Calculated properties

Calculations on ordered Sn0.5Si2.5N4 (Pm) with LAK yield a hole effective mass (harmonic mean over directions) of 1.229 mₑ and a median optical transition energy of 10.55 eV.

Calculations on Li2Ga2SiS6 (Cc) with r²SCANh yield a computed energy band gap of 3.7 eV.

With DFT-PBEsol, we obtain for AlBN2 (P3m1) (under biaxial strain of -0.75% in the (0001) plane) (remark: without LO-TO splitting) an ω_max(Γ) of 1020 cm-1.

Calculations on CsAlCl2Br2 (R3m) with LAK yield a computed energy band gap of 1.4 eV.

Calculations on SnW2Se8 (P-3m1) with DFT (LDA) yield a computed energy band gap of 0.0 eV.

With DFT-PBEsol, we obtain for Y6O6TeS2 (P-31m) a mass density of 5.378 g/cm3, a mean distance to the closest neighbouring atom of 2.366 angstrom, an a-axis lattice constant of 6.587 angstrom, a c-axis length of 6.749 angstrom and an avg. NN distance at the Y site (4 neighbors) of 2.266 angstrom.

With DFT (r2SCAN), we obtain for TiPt2Al5 (I4/mmm) a ΔE_f of -0.7 eV/atom.

Calculations on ordered SnSe0.25S0.75Te (Cm) with r²SCAN+D3(BJ) yield an a-axis lattice constant of 12.95 angstrom, a lattice constant b of 7.839 angstrom, a c-axis length of 9.054 angstrom, a mass density of 5.652 g/cm3, a mean distance to the closest neighbouring atom of 2.721 angstrom and a β (conventional cell) of 132.1 degrees.